{"compound": "zinc-blende InAs", "system": "point defect Mn_In, -1 charge state with 5 unpaired e⁻", "method": "DFT-r2SCAN", "remark": "the host's gap nearly or wholly closes in this functional", "Mn–As bond-stretching stiffness for each of the 4 As atoms closest to Mn [eV/Å²]": 4.3}